Computed values

r²SCAN+U predicts that MgNiFe4O8 [C2/m] (at 300 K) has a phonon thermal conductivity of 25 W/m·K, a lattice thermal conductivity without isotope scattering of 25 W/m·K, a lattice thermal conductivity at a grain size of 100 nm of 11 W/m·K, a phononic thermal diffusivity of 8.3 mm²/s, a C_V per unit volume of 3.01 MJ/(m³ K) and a specific-heat-weighted anharmonic phonon linewidth in percent of frequency of 1.2.

r2SCAN predicts that barium tungsten molybdenum oxide (Ba₂WMoO₈) [I-4, no. 82] (evaluated at temperature T = 300 K) has a lattice thermal conductivity along the a axis of 2.3 W/m·K, a LTC along the b-axis of 2.3 W/m·K and a κ_ph ∥ c of 2.0 W/m·K.

r2SCAN gives As₂BaO₈Zn₂ [R-3, no. 148] (evaluated at temperature T = 600 K) a lattice thermal conductivity along the a axis of 1.5 W/m·K, a LTC along the b-axis of 1.5 W/m·K and a κ_ph ∥ c of 0.93 W/m·K.

r²SCAN+rVV10 gives indium rhodium fluoride (InRhF₆) [C2/m, no. 12] (evaluated at temperature T = 300 K) a lattice thermal conductivity along the a axis of 3.5 W/m·K, a LTC along the b-axis of 1.1 W/m·K and a κ_ph ∥ c of 3.0 W/m·K.

r2SCAN gives MnP-type PdSi (evaluated at temperature T = 600 K) (remark: metallic, and in good metals electrons carry most of the heat; by r2SCAN, their part is 49 W/(m K) at 300 K; the lattice part leaves out scattering by electrons, so may be too high) a lattice thermal conductivity along the a axis of 3.2 W/m·K, a LTC along the b-axis of 2.9 W/m·K and a κ_ph ∥ c of 3.2 W/m·K.

r2SCAN predicts that platinum selenide (Pt₅Se₄) [P2₁/c, no. 14] (evaluated at temperature T = 600 K) (remark: metallic, and in good metals electrons carry most of the heat; by PBEsol, their part is 33 W/(m K) at 300 K; the lattice part leaves out scattering by electrons, so may be too high) has a phonon thermal conductivity of 4.3 W/m·K, a lattice thermal conductivity without isotope scattering of 4.3 W/m·K, a lattice thermal conductivity at a grain size of 100 nm of 3.0 W/m·K, a phononic thermal diffusivity of 2.0 mm²/s, a C_V per unit volume of 2.18 MJ/(m³ K) and a specific-heat-weighted anharmonic phonon linewidth in percent of frequency of 1.1.

r2SCAN gives magnesium gallium nitride (MgGaN) [P4/nmm, no. 129] (evaluated at temperature T = 600 K) (remark: metallic, and in good metals electrons carry most of the heat; the lattice part leaves out scattering by electrons, so may be too high) a phonon thermal conductivity of 4.5 W/m·K, a lattice thermal conductivity without isotope scattering of 4.5 W/m·K, a lattice thermal conductivity at a grain size of 100 nm of 3.7 W/m·K, a phononic thermal diffusivity of 1.4 mm²/s, a C_V per unit volume of 3.13 MJ/(m³ K) and a specific-heat-weighted anharmonic phonon linewidth in percent of frequency of 4.3.

r²SCAN+rVV10 gives Sb₄Te₃ [R-3m, no. 166] (evaluated at temperature T = 300 K) (remark: metallic, and in good metals electrons carry most of the heat; the lattice part leaves out scattering by electrons, so may be too high) a lattice thermal conductivity along the a axis of 2.0 W/m·K and a LTC along the b-axis of 2.0 W/m·K.